r²SCAN+D3(BJ) gives ordered IrSn0.5Ge0.5Se4 in P-1 (remark: doubtful: the cell and its end members may not have kept one structure) an energy of mixing from IrSnSe4 and IrGeSe4 in the C2/m structure of 6.301 meV/atom.